Calculated properties

According to r2SCAN, F(O)–Sn(Hf) in m-HfO2 (in its lowest form at each charge) (remark: not checked against measurements) has a relaxation volume in charge state -1 with the Fermi level at the valence band maximum of 14.6 Å3, a relaxation volume ΔV_rel of the -1 charge state, Fermi energy at the conduction band edge of 13.7 Å3, a formation energy shift per percent of tensile biaxial (001) strain, q = -1, at EF = EV of -211 meV/% and a formation energy change per unit tensile strain under [100] uniaxial stress, q = -1, EF at the valence band maximum of -123 meV/%.
At the HSE06 level, a Mg(Si) center in beta-SiC (in its lowest form at each charge) (remark: not checked against measurements) shows a relaxation volume in charge state -2 with the Fermi level at the valence band maximum of 8.2 Å3, a relaxation volume ΔV_rel of the -2 charge state, Fermi energy at the conduction band edge of 9.0 Å3, a formation energy shift per percent of tensile biaxial (001) strain, q = -2, at EF = EV of -157 meV/% and a formation energy change per unit tensile strain under [110] uniaxial stress, q = -2, EF at the valence band maximum of -83 meV/%.
At the DD-r²SCAN level, Zn(Si)–Na(i) in Si (in its lowest form at each charge) shows a relaxation volume in charge state -1 with the Fermi level at the valence band maximum of 15.5 Å3, a relaxation volume ΔV_rel of the -1 charge state, Fermi energy at the conduction band edge of 18.2 Å3, a formation energy shift per percent of tensile biaxial (001) strain, q = -1, at EF = EV of -121 meV/%, a lowest slope of formation energy vs. tensile strain among defect orientations, uniaxial stress along [110], charge -1, Fermi level at the valence band maximum of -59 meV/% and a formation energy change per unit tensile strain under [110] uniaxial stress, highest value over orientations, q = -1, EF at the valence band maximum of -55 meV/%.